First-principles data

1. SbP₃O₉ (space group Cc, monoclinic): diffusion Monte Carlo on cohesion (with LDA's fixed nodes, against r2SCAN) correction by diffusion Monte Carlo to the cohesive energy -0.02 eV per atom
2. YSb₃S₆ (space group P2₁/m, monoclinic): diffusion Monte Carlo on cohesion (with LDA's fixed nodes, against r2SCAN+rVV10) correction by diffusion Monte Carlo to the cohesive energy -0.19 eV per atom